DD-PBE0 predicts that interstitial hydrogen in low-density amorphous InGaZnO4 (5.24 g/cm³) (mean value over the sites) (remark: a learned potential made the glass; not checked against measurements; leaves out levels buried in the valence band, so may be too shallow; some of its traps are shallow in r2SCAN, and may ionise in a larger cell) has a filled Kohn-Sham defect level relative to the conduction band minimum (charge -1, as a hydroxyl beside two trapped electrons) of -2.24 eV.